First-principles data

| crystal | space group | system | theory | DFT (RPBE) adsorption energy for H* [eV] | *CH3 adsorption energy ΔE from RPBE [eV] | H adsorption energy minus CH3 adsorption energy (RPBE) [eV] |
|---|---|---|---|---|---|---|
| Cu6GaGe | Pmm2, No. 25 | (001) slab, slab: large | RPBE | -0.10 | 0.97 | -1.07 |